Computed values

disilicon dinitride oxide (Si<sub>2</sub>N<sub>2</sub>O) in Cmc2<sub>1</sub>, N<sub>O</sub> center, spin-polarized, total moment 1 μB at charge state 0 and 0 μB at charge state -1 / r²SCAN + one-dimensional multiphonon theory with HSE06 coupling (remark: from an extrapolated curve; other routes probably dominate; near or past the s-wave limit, so it only shows fast capture; such values missed their lab check badly, and real capture can be far faster) / hole-capture cross section of the -1 charge state at 300 K, direct multiphonon process: 1.3e-13 cm²